With r2SCAN+U+rVV10, we obtain for Pb3MnCl8 [C222] a formation energy from the elements of -1.36 eV per atom. Calculations on K₂Np₂PuSe₆ [C2/m, No. 12] with r2SCAN+rVV10 yield a formation energy from the elements of -1.76 eV per atom. With r2SCAN+rVV10, we obtain for CsAgMgBr₄ [P2₁/m, No. 11] a formation energy from the elements of -1.42 eV per atom. With r2SCAN+U, we obtain for Cs₂Cu₂NiF₆ [C2/m, No. 12] a formation energy from the elements of -2.12 eV per atom. Calculations on NaBeVSe3 [Cmcm] with r²SCAN yield a formation energy from the elements of -1.03 eV per atom. Calculations on PdCrS2 [P63/mmc] with r²SCAN yield a formation energy from the elements of -0.56 eV per atom. With r2SCAN+rVV10, we obtain for Rb₂MnPo₂S₆ [P6₃/mcm, No. 193] a formation energy from the elements of -0.71 eV per atom. With r²SCAN, we obtain for RbPdF₄ [C2/c, No. 15] a formation energy from the elements of -2.08 eV per atom. With r²SCAN, we obtain for YPtP [P6₃/mmc, No. 194] a formation energy from the elements of -1.52 eV per atom. Calculations on CsPbI2Cl [P4/mmm] with r2SCAN+rVV10 yield a formation energy from the elements of -1.35 eV per atom. With r2SCAN+rVV10, we obtain for RbKCd₂P₂ [P3̄m1, No. 164] a formation energy from the elements of -0.46 eV per atom. Calculations on Rb₃Cu₂InF₉ [C2/m, No. 12] with r2SCAN+U yield a formation energy from the elements of -2.55 eV per atom. With r2SCAN+rVV10, we obtain for Ba₄Ag₄Si₂Te₉ [Pbam, No. 55] a formation energy from the elements of -1.00 eV per atom. With r²SCAN, we obtain for Ga₂Si₂O₇ [C2/m, No. 12] a formation energy from the elements of -2.54 eV per atom. Calculations on SrGa2Bi [P21/m] with r2SCAN+rVV10 yield a formation energy from the elements of -0.49 eV per atom. Calculations on Cs₃TmF₆ [P1̄, No. 2] with r²SCAN yield a formation energy from the elements of -3.61 eV per atom. Calculations on C₁₄H₁₀MnN₆O₄ [Cc, No. 9] with r2SCAN+rVV10 yield a formation energy from the elements of -0.24 eV per atom. Calculations on La₅Al₂Sn₂ [Cmce, No. 64] with r²SCAN yield a formation energy from the elements of -0.61 eV per atom. Calculations on LiEu₂IrO₆ [P2₁/c, No. 14] with r²SCAN yield a formation energy from the elements of -2.28 eV per atom. Calculations on U₂MnCo₃Si₄ [P4̄m2, No. 115] with r²SCAN yield a formation energy from the elements of -0.51 eV per atom. Calculations on Ag(O₂)F [Cmcm, No. 63] with r2SCAN+rVV10 yield a formation energy from the elements of -0.55 eV per atom. Calculations on Rb₃AcBi₂O₆ [P3̄m1, No. 164] with r²SCAN yield a formation energy from the elements of -1.95 eV per atom. Calculations on Zr₆AlC₄ [Cmcm, No. 63] with r²SCAN yield a formation energy from the elements of -0.86 eV per atom. Calculations on AuHg₃Br [R3̄m, No. 166] with r2SCAN+rVV10 yield a formation energy from the elements of -0.13 eV per atom.